compound & space group & system & functional & remark & ΔE$_{f}$ [eV] \\
\hline
TaV$_{2}$Mn$_{3}$ & P4/mmm, tetragonal & neutral Mn-site vacancy (v$_{Mn}$) (next to 6 Mn, 4 Ta and 4 V), 24-atom cell, from the pure elements & DFT-HSE06 & doubtful: it includes the strain energy of another functional's geometry & 1.41 \\
IrB$_{3}$ & P$\bar{6}$m2, hexagonal & neutral B-site vacancy (V$_{B}$) (6-fold site), 72-atom cell, Ir-rich & vdW-DF-cx & doubtful: it includes the strain energy of another functional's geometry & 0.28 \\
nickel diselenide & - & neutral Se antisite on the Ni site (Se$_{Ni}$) in a sheet, 36-atom cell, Se-rich & DFT-PBEsol & - & 0.62 \\
TaNb$_{2}$Mo$_{5}$ & I4/mmm, tetragonal & neutral H interstitial defect (H$_{i}$), 32-atom cell, from the pure elements & vdW-DF2 & doubtful: it includes the strain energy of another functional's geometry & 0.59 \\